1. regular Si-Si bond near the interface of SiO2 on Si(001) after nitridation of the SiO2, with 2 Cl atoms added, at a depth of 1.2 Å in the Si from interface 1: HISS (remark: one site in one model; the defect moves or rebonds away from this site; not checked against measurements) ΔE_rxn for passivation (ref. molecular Cl2, E_F at Si midgap, neg. = exothermic) -0.85 eV, passivation reaction energy (negative if exothermic) from 2 HCl, releasing H2 (Fermi level at mid-gap of Si) 1.19 eV
2. an In dangling bond (backed by two As and two O) with added Cl near the interface of Al2O3 on In-terminated InAs(001), 1.0 Å into the InAs from interface 1, the upper cation-terminated (001) face of InAs against Al2O3: HSE06 (remark: one site in one model; the site was built around H, so may be tight; a lower structure may be missing; the passivant also bonds to other atoms; includes a wider rearrangement of the stack; not checked against measurements) energy change upon passivation, with atoms supplied by or released as Cl2 molecules and the Fermi energy at the center of the InAs bandgap (negative when exothermic) 0.17 eV, ΔE_pass for HCl → 1/2 H2 passivation (exothermic < 0), E_F at midgap of InAs 1.15 eV
3. an O vacancy with added Cl near the interface of amorphous HfO2 on monolayer WSe2, 2.0 Å into the amorphous HfO2 from interface 1: HSE06+D3(BJ) (remark: one site in one model; the defect moves or rebonds away from this site; includes a wider rearrangement of the stack; a lower structure may be missing; not checked against measurements) passivation reaction energy (negative if exothermic) exchanging atoms with Cl2 molecules at a Fermi level at mid-gap of monolayer WSe2 -3.28 eV, passivation reaction energy (negative if exothermic) from HCl, releasing 1/2 H2 (Fermi level at mid-gap of monolayer WSe2) -2.31 eV
4. Cl-decorated N vacancy near the SiO2/Si3N4 interface, 1.1 angstroms inside the SiO2 (amorphous) from interface 1: HSE06 (remark: one site in one model; the defect moves or rebonds away from this site; its rebonding leaves an atom further out short of a bond; not checked against measurements) ΔE_pass relative to Cl2 molecules, E_F at mid-gap of a-Si3N4 (negative = exothermic) 0.45 eV, ΔE_pass for HCl → passivated defect + 1/2 H2, E_F at midgap of a-Si3N4 (negative = exothermic) 1.43 eV
5. vacant O site with Cl introduced at the defect near the boundary between Si4O5N2 and (001)-oriented Si, 0.3 angstroms inside the Si4O5N2 (amorphous) from interface 1: HISS (remark: one site in one model; its depth differs with its charge; not checked against measurements) ΔE_rxn for passivation (ref. molecular Cl2, E_F at Si midgap, neg. = exothermic) -0.80 eV, ΔE_pass (from HCl, 1/2 H2 released, E_F at Si midgap, negative if exothermic) 0.22 eV
6. C dangling bond (backed by three Si, a C adatom over a second-layer C) with added Cl near the interface of SiO2 on the polar faces of 4H-SiC, in a-SiO2 0.4 Å from interface 1, the Si-face 4H-SiC(0001)/a-SiO2 interface: HSE06 (remark: one site in one model; the site was built around H, so may be tight; a lower structure may be missing; not checked against measurements) ΔE_rxn of passivation by atom exchange with molecular Cl2 (< 0 if exothermic, mid-gap Fermi level in 4H-SiC) -0.63 eV, reaction energy for defect + HCl → passivated defect + 1/2 H2 (negative if exothermic), Fermi level at midgap of 4H-SiC 0.35 eV
7. an O vacancy with added Cl near the interface of amorphous ZrO2 on amorphous Al2O3, 0.1 Å into the amorphous Al2O3 from interface 1: r2SCAN (remark: one site in one model; includes a wider rearrangement of the stack; a lower structure may be missing; not checked against measurements) ΔE_pass relative to Cl2 molecules, E_F at mid-gap of a-ZrO2 (negative = exothermic) -1.20 eV, ΔE_pass for HCl → passivated defect + 1/2 H2, E_F at midgap of a-ZrO2 (negative = exothermic) -0.23 eV
8. N vacancy with added Cl near the SiO2/GaN(1-100) interface, 0.5 Å deep in GaN, measured from interface 1: r2SCAN (remark: one site in one model; includes a wider rearrangement of the stack; not checked against measurements) energy change upon passivation, with atoms supplied by or released as Cl2 molecules and the Fermi energy at the center of the GaN bandgap (negative when exothermic) -1.83 eV, ΔE_pass for HCl → 1/2 H2 passivation (exothermic < 0), E_F at midgap of GaN -0.86 eV